Computed values

formula & space group & theory & result \\
\hline
W2Ni4Al3Ge3 & I4/mmm & DFT (r2SCAN) & density 9.536 g/cm³; mean distance to the nearest neighbour 2.549 Å; lattice constant a 3.817 Å; lattice constant c 21.55 Å; mean distance from the W site to its 12 nearest neighbours 2.786 Å \\
TiAlN2 & P4/mmm & DFT (r2SCAN) & density 4.735 g/cm³; mean distance to the nearest neighbour 2.070 Å; mean distance from Al to its 6 nearest neighbours 2.082 Å; mean distance from Ti to its 6 nearest neighbours 2.082 Å \\
Ba4AuGa & P4/mmm & DFT (r2SCAN) & density 5.194 g/cm³; mean distance to the nearest neighbour 3.456 Å; lattice constant a 4.094 Å; lattice constant c 15.56 Å; mean distance from the Ba site to its first shell of neighbours 3.673 Å \\
NbVW & I4mm & DFT (r2SCAN) & density 11.57 g/cm³; mean distance to the nearest neighbour 2.689 Å; lattice constant a 3.140 Å; lattice constant c 9.539 Å; mean distance from the Nb site to its 8 nearest neighbours 2.772 Å \\
Mg2CdZnTe4 & Pmm2 & hybrid DFT (HSE06) & density 4.649 g/cm³; mean distance to the nearest neighbour 2.738 Å; lattice constant a 4.522 Å; lattice constant b 9.072 Å; lattice constant c 6.414 Å; mean distance from Cd to its 4 nearest neighbours 2.836 Å \\
TiOsTl2 & F-43m & DFT (r2SCAN) & density 14.05 g/cm³; mean distance to the nearest neighbour 2.918 Å; lattice constant a 6.738 Å; mean distance from the Tl site to its 8 nearest neighbours 2.918 Å \\
SrSiP2 & I-42d & DFT (r2SCAN) & density 3.206 g/cm³; mean distance to the nearest neighbour 2.453 Å; lattice constant a 6.849 Å; lattice constant c 7.846 Å; mean distance from P to its 2 nearest neighbours 2.249 Å \\
Zr2AgIn & P4/mmm & DFT (r2SCAN) & density 8.075 g/cm³; mean distance to the nearest neighbour 3.034 Å; lattice constant a 3.148 Å; lattice constant c 8.406 Å; mean distance from the In site to its 12 nearest neighbours 3.128 Å \\